Computed values

Pb7F12Cl2 (P-6, hexagonal), neutral vacant F site (7-fold site), calculated in a cell of 42 atoms; r²SCAN; total spin magnetic moment of the cell: 1 μB; maximum local spin moment: 0.116 μB